Computed values

| Formula | Case | Theory | Remark | 0 K thermochemical limit for the reaction [eV] |
|---|---|---|---|---|
| the gas-phase dissociative ionization e⁻ + PhNHMe → C6H6N (SMILES [NH]c1ccccc1) + CH3⁺ + 2 e⁻ | parent molecule: N-methylaniline | ωB97M-V//ωB97X-D3(BJ) | - | 12.85 |
| the gas-phase dissociative ionization e⁻ + SnCl3(OMe) → SnCl2(OMe) + Cl⁺ + 2 e⁻ | - | PBE0-D3(BJ)//ωB97X-D3(BJ) | not checked against measurements | 16.48 |
| gas-phase dissociative electron attachment e⁻ + TiCpBr3 → TiBr3 + Cp⁻ | - | B2GP-PLYP-D3(BJ)//ωB97X-D3(BJ) | not checked against measurements | 1.81 |
| gas-phase DEA reaction e⁻ + CuS → Cu + S⁻ | - | B2GP-PLYP-D3(BJ)//ωB97X-D3(BJ) | not checked against measurements | 0.81 |
| gas-phase dissociative electron attachment e⁻ + Zr(NMe2)2(OH) → Zr(NMe2)(OH) + NMe2⁻ | - | ωB97M-V//ωB97X-D3(BJ) | not checked against measurements; a ground state's spin is unsure; spin-contaminated | 3.44 |
| gas-phase dissociative electron attachment e⁻ + benzotriazole → C6H4N3⁻ (SMILES c1ccc2c(c1)[N]N=N2) + H | - | ωB97M-V//ωB97X-D3(BJ) | not checked against measurements | 0.98 |
| the gas-phase dissociative ionization e⁻ + As(O)H2 → As(O)H⁺ (rearranged) + H + 2 e⁻ | - | PBE0-D3(BJ)//ωB97X-D3(BJ) | not checked against measurements | 9.89 |
| the gas-phase dissociative electron attachment e⁻ + TiOBr2 → TiBr2 + O⁻ | - | CCSD(T)//ωB97X-D3(BJ) | not checked against measurements; some of this molecule's thresholds have a large triples correction | 5.43 |
| dissociative electron attachment to gas-phase PdCl$_2$ yielding PdCl⁻ + Cl | - | ωB97M-V//ωB97X-D3(BJ) | not checked against measurements | 0.16 |
| gas-phase dissociative electron attachment e⁻ + nOctSH → CH3CH2CH2CH2CH2CH2CH2CH2 + SH⁻ | parent molecule: 1-octanethiol | ωB97M-V//ωB97X-D3(BJ) | not checked against measurements | 0.91 |
| the gas-phase dissociative electron attachment e⁻ + Ca(O2CH)2 → Ca(O2CH) + O2CH⁻ | - | r²SCAN-D4//ωB97X-D3(BJ) | not checked against measurements | 2.30 |
| the gas-phase dissociative ionization e⁻ + SnMe(OMe) → Sn(OMe)⁺ + CH3 + 2 e⁻ | - | CCSD(T)//ωB97X-D3(BJ) | not checked against measurements | 8.91 |
| gas-phase negative ion formation via e⁻ + SiOClBr → SiClBr + O⁻ | - | ωB97M-V//ωB97X-D3(BJ) | not checked against measurements | 3.88 |
| gas-phase dissociative electron attachment e⁻ + SnMe3Ph → SnMe2Ph⁻ + CH3 | - | r²SCAN-D4//ωB97X-D3(BJ) | not checked against measurements | 0.88 |
| dissociative ionization of gaseous AsH$_2$(OH) to AsH$_2$⁺ + OH + 2e⁻ by electron impact | - | PBE0-D3(BJ)//ωB97X-D3(BJ) | not checked against measurements | 12.65 |
| gas-phase dissociative electron attachment e⁻ + Mo(C4H6) → Mo⁻ + 1,3-C4H6 | ligand: butadiene | CCSD(T)//ωB97X-D3(BJ) | not checked against measurements; some of this molecule's thresholds have a large triples correction; a ground state's spin is unsure | 0.46 |